Calculated properties

We ran r²SCAN on the H interstitial at Si3N4/polar Al0.25Ga0.75N interfaces (1.4 Å into the amorphous Si3N4 from interface 1, the metal face, (0001), of Al0.25Ga0.75N against Si3N4, bonded to 1 N at charge +1, bonded to 1 Si at charge -1) (remark: one site in one model; the defect moves or rebonds away from this site; the same calculation in HSE06 missed its lab check) and found that its (+1/-1) charge transition level above the VBM of Al0.25Ga0.75N is 2.42 eV.
When V_O near the Al2O3/Al0.25Ga0.75N(0001) interface (1.7 Å from the N-face Al0.25Ga0.75N (000-1) interface (interface 2) into the amorphous Al2O3, bonded to 3 Al) is calculated with HSE06 (remark: one site in one model; the defect moves or rebonds away from this site; a lower structure may be missing; this method missed its lab check), the (+2/0) charge transition level above the VBM of Al0.25Ga0.75N is 2.56 eV, the CTL (+2/0) depth below the Al0.25Ga0.75N CBM is 1.15 eV, the defect level (+2/0) above E_V of a-Al2O3 is 3.45 eV and the CTL (+2/0) depth below the a-Al2O3 CBM is 1.98 eV.